Calculated properties

BiSb3I12 (R3) by AM05 (remark: doubtful: it includes the strain energy of another functional's geometry) => E_mix (ref. BiI3 and SbI3, both R-3) 0.364 meV/atom
Cd3Hg3Se2STe3 (Cm, no. 8) by Stillinger-Weber (force field) => bulk modulus K 48 GPa
ordered CdS0.5Se0.5 (P4/nmm, no. 129) by r2SCAN+D4 => calculated minimum direct band gap 1.043 eV
high-temperature clinoenstatite (MgSiO3), (001)-oriented surface, thickness t = 7.4 Å by HSE06@PBE => ionisation energy 7.3 eV
CuZnSe2(11-20) (R3m, no. 160), thickness t = 5.8 Å by PBEsol => surface energy σ 0.5 J m⁻²
SnGeSi5C5 (Cm, no. 8) by PBEsol (remark: doubtful: the cell and its end members may not have kept one structure) => E_mix (ref. Ge2Si5C5 and Sn2Si5C5, both Cm) -24.86 meV/atom
GaAl5As2P4 (Pm, no. 6) by r2SCAN (remark: doubtful: it includes the strain energy of another functional's geometry) => E_mix (ref. GaAl5As6 and GaAl5P6, both Pmm2) 4.754 meV/atom
Ta2Ga3 (P4/m, no. 83) by PBEsol => mean density of states in a window of roughly ±0.2 eV centred on E_F 0.477 states/eV per atom